zinc-blende GaAs (F4̄3m), Cᵢ center, charge +1, spin 1/2, about C2v symmetry, nucleus: As with 4 Ga at 2.43 to 2.46 Å, 5.55 Å from the atom with the most spin, mean of 4 alike by PBEsol on HSE06 geometries (remark: the isotropic part lacks core polarization; in a test radical the isotropic part was over 25% off the all-electron value) => A_iso(⁷⁵As) 22.8 MHz, ⁷⁵As anisotropic hyperfine constant b (A∥ = a + 2b) 4.83 MHz